{"formula": "beta-Si3N4", "sg": "P63/m", "case": "vacancy of N next to a vacancy of Si, charge +1, spin 1, on the N site with 3 Si at a mean 1.73 Å, about C1 symmetry, nucleus: N with 3 Si at 1.73 to 1.75 Å, 2.61 Å from the atom with the most spin", "xc": "r2SCAN on HSE06 geometries", "CQ(¹⁴N) [MHz]": -1.80, "Voronoi spin population of the atom [electrons]": 0.099}
{"formula": "wurtzite aluminum nitride", "sg": "No. 186", "case": "B substitutional on Al adjacent to a vacancy on the Al sublattice, charge -2, spin 1/2, about C1 symmetry, nucleus: N with 1 B at 1.59 Å and 2 Al at 1.94 to 1.95 Å, with the most spin", "xc": "r2SCAN on HSE06 geometries", "CQ(¹⁴N) [MHz]": 4.39, "Voronoi spin population of the atom [electrons]": 0.794}